DFT results

optB88-vdW gives a neutral Se-site vacancy in PbSe (lead selenide) (space group I4/mmm) (biaxial ε∥ = +1% on (001), 32 atoms/cell) a theoretical ε(lowest unoccupied) − ε(highest occupied) of 0.000 eV.

r2SCAN meta-GGA gives S4SeSn3Te3Ti (space group Cm) (remark: doubtful: it includes the strain energy of another functional's geometry) a formation energy per atom of -0.51 eV per atom.

DFT (PBEsol) gives a (100) slab of tetragonal barium metaplumbate (thickness t = 9.0 Å) an average nearest-neighbour interatomic distance of 2.217 angstrom, a height difference between the highest and lowest nuclei in the film of 8.182 angstrom and a shortest interatomic contact of 2.027 angstrom.

As measured, bulk ZrO2 (tetragonal, P42/nmc) has a band gap of 5.8 eV. HSE03 predicts that a (100) slab of ZrO2 (zirconia) (space group P4_2/nmc) (thickness t = 5.4 Å) has a theoretical Eg of 3.85 eV.

HSE06@PBE gives the (110) surface of Cs2RbI3 (space group I4/mmm) (11.3 Å film) a theoretical Eg of 4.84 eV.

DFT (PBEsol) predicts that Au2CuSn (space group P4mm) has a formation energy per atom of -0.05 eV per atom.

PBE+D3(BJ) gives a sheet of MoSSe (space group P6_3mc) (thickness of 2 layers) a hole effective mass (harmonic mean over directions) of 1.138 mₑ.

SCAN predicts that a (010) slab of YF3 (yttrium fluoride) (space group Pnma) (thickness t = 10.4 Å) has a VBM depth below vacuum of 9.63 eV.

DFT (PBE) gives a substitutional Si dopant in hcp magnesium (space group P6_3/mmc) (with 6.25% silicon) an electronic density of states near the Fermi level (within about 0.4 eV) of 0.393 states/eV per atom.

DFT (PBE) predicts that P-site Si in wurtzite boron phosphide (space group P6_3mc) (sublattice concentration 1/18) has a unit-cell parameter a of 3.201 angstrom, a c-axis lattice parameter of 5.322 angstrom, a mean dopant–neighbour distance over the 4 closest atoms of 2.023 angstrom and a ΔV_atom/V_atom of 0.324 %.

r2SCAN meta-GGA gives a (001) slab of MoTe2 (molybdenum ditelluride) (space group Pa-3) (thickness t = 13.5 Å) (remark: doubtful: it includes the strain energy of another functional's geometry) a surface formation energy of 0.45 J m-2.

HSEsol predicts that a (11-20) slab of Hg2SeTe (space group R3m) (thickness t = 6.7 Å) has an electron affinity of 4.25 eV.

DFT (PBE) predicts that a (111) film of HfIr3 (approximately 9 Å thick) has an electronic density of states near the Fermi level (within about 0.2 eV) of 1.062 states/eV per atom.

DFT (PBEsol) gives SnSi7 (space group Pm) a unit-cell parameter a of 6.481 angstrom, a unit-cell parameter b of 3.912 angstrom, a c-axis lattice parameter of 6.803 angstrom, a crystallographic density Dx of 3.035 g/cm³, an average nearest-neighbour interatomic distance of 2.374 angstrom and an average distance from Sn to its 4 nearest neighbors of 2.537 angstrom.

DFT (PBE) predicts that a (110) slab of PtSiTi (space group F-43m) (thickness t = 6.3 Å) has a surface formation energy of 2.06 J m-2.

r2SCAN meta-GGA predicts that Ca-site La in BiCa2NbO6 (space group Amm2) (sublattice concentration 1/8) has a substitutional energy of -0.38 eV.